DFT results

Calculations on Cu₂HgSiSTe₃ in Cm with PBEsol yield a lowest Γ-point phonon frequency excluding acoustic modes (imaginary reported as negative) of 31.11 cm-1.
With HSE06, we obtain for Cu₃Se₂ in R32 a lowest Γ-point phonon frequency excluding acoustic modes (imaginary reported as negative) of 102.5 cm-1.